Computed values

Compound & Space group & Method & ΔE$_{f}$ [eV/atom] \\
\hline
BaRu2Si2 & I4/mmm & r²SCAN & -0.69 \\
Mo$_{3}$O$_{3}$Cl$_{11}$ & P1, #1 & r²SCAN+U+rVV10 & -1.07 \\
AgNi(SeO$_{4}$)$_{2}$ & P$\bar{1}$, #2 & r²SCAN & -0.68 \\
La$_{3}$Mn$_{2}$As$_{2}$F$_{7}$ & Imm2, #44 & PBE & -2.86 \\
aeschynite-type YFeWO$_{6}$ & - & r²SCAN+U & -2.64 \\
SrIF & P4/nmm & PBE & -2.85 \\
Mg3Au & P63cm & r²SCAN & -0.43 \\
double perovskite Ba$_{2}$YUO$_{6}$ & - & r²SCAN+U & -3.58 \\
NaPbLaO$_{4}$ & Pmc2$_{1}$, #26 & r²SCAN & -2.14 \\
KTl$_{2}$Ag$_{3}$S$_{3}$ & R$\bar{3}$c, #167 & r²SCAN+rVV10 & -0.45 \\
MnRhPtZn & P4mm, #99 & PBEsol & -0.34 \\
SrCoMnThO$_{6}$ & P$\bar{1}$, #2 & r²SCAN & -2.76 \\